formula	space group	system	functional	remark	result
RuCoMnNi	Pmmm	on the lattice of RuCoPdNi	DFT (PBE)	doubtful	density of electronic states g(E) within roughly 0.2 eV on either side of the Fermi level 1.615 states/eV per atom
SbVSe₄	-	sheet	DFT (PBE)	not the ground state	density of electronic states g(E) within roughly 0.2 eV on either side of the Fermi level 0.662 states/eV per atom; spin polarisation of the electronic states near the Fermi level 37.71 %